Simulation summary

V_SiH_2 near the interface of amorphous SiO$_2$ on amorphous InGaZnO$_4$, at a depth of 1.8 Å in amorphous SiO$_2$ from interface 1 by DFT-HSE06 (remark: one site in one model; includes a wider rearrangement of the stack; not checked against measurements) -> energy of reaction for passivation, atoms referenced to H$_2$ molecules, Fermi energy at midgap of a-InGaZnO$_4$ (negative = exothermic) -4.58 eV